compound	case	method	remark	result
a free-standing (110) film of 8 cation layers cut from tetragonal (P42/nmc) ZrO2	indexed on a 3.6 × 3.6 × 5.2 Å cell, in-plane lattice relaxed, with areas as cut, bare	one-shot HSE06 on r2SCAN+rVV10 orbitals and geometries	not checked against measurements; the k-mesh can miss a band edge	ionization energy averaged over both surfaces 8.39 eV; mean electron affinity of the two faces 3.33 eV; calculated bandgap energy (counting any surface states) 5.06 eV
vacuum-separated Hf0.5Zr0.5O2 (101) slab containing 8 cation planes and constructed from the non-centrosymmetric orthorhombic structure (space group Pca2_1)	polar axis c, Hf and Zr in alternate planes, 1×2 cell, with 1 × (OH⁻ added on the positive face and H⁺ added on the negative face) per 74 Å² cell	r2SCAN+rVV10	the same calculation in HSE06 missed its lab check; sensitive to the arrangement of H; the k-mesh can miss a band edge	ionization energy from the bulk VBM at the positive polar surface 6.18 eV; ionization energy (IE) from the bulk VBM at the face with negative polarization charge 6.88 eV
vacuum-separated HfO2 (001) slab containing 8 cation planes and constructed from the non-centrosymmetric orthorhombic structure (space group Pca2_1)	polar axis c, with 2 H2O taken up on each face per 26 Å² cell, faces named by its polarization as cut	HSE06 on r2SCAN+rVV10 geometries	not checked against measurements; the film left that phase as it relaxed, and what it became depends on the search; sensitive to the arrangement of H; the k-mesh can miss a band edge	ionisation energy of the positively polarised face 5.58 eV; VBM depth below the vacuum level of the negative polar face 6.03 eV
a free-standing (101) film of 6 cation layers cut from tetragonal (P42/nmc) HfO2	indexed on a 3.6 × 3.6 × 5.2 Å cell, bare, doped with 2 Lu for Hf and 1 O vacancy per 45 Å² cell, dopants in the middle layers	r2SCAN+rVV10	not checked against measurements; includes the doped film's leaving its phase; the k-mesh can miss a band edge; 4f levels left out	surface ionization potential on the side where the vacuum level lies higher 6.74 eV; ionization potential (IP) at the face with the lower vacuum level 6.50 eV; electron affinity referenced to the higher of the slab's two vacuum levels 2.40 eV; electron affinity Eea of the termination with the lower vacuum energy 2.16 eV; calculated bandgap energy (counting any surface states) 4.34 eV
a free-standing (110) film of 4 cation layers cut from rutile (P42/mnm) TiO2	2×1 cell, with 2 HF taken up on each face per 38 Å² cell	r2SCAN+rVV10	not checked against measurements; sensitive to the arrangement of H; the k-mesh can miss a band edge	ionization energy averaged over both surfaces 7.37 eV; mean electron affinity of the two faces 4.98 eV; calculated bandgap energy (counting any surface states) 2.39 eV
vacuum-separated HfO2 (001) slab containing 6 cation planes and constructed from the non-centrosymmetric orthorhombic structure (space group Pca2_1)	polar axis c, 1×2 cell, with 2 × (OH⁻ added on the positive face and H⁺ added on the negative face), doped with 1 Ti for Hf per 52 Å² cell, dopants in the middle layers	r2SCAN+rVV10	not checked against measurements; sensitive to the arrangement of H; the k-mesh can miss a band edge	ionisation energy of the positively polarised face 6.86 eV; VBM depth below the vacuum level of the negative polar face 5.79 eV; electron affinity (EA) on the face with positive polarisation charge 3.35 eV; electron affinity (negative polarization face) 2.28 eV; calculated bandgap energy (counting any surface states) 3.51 eV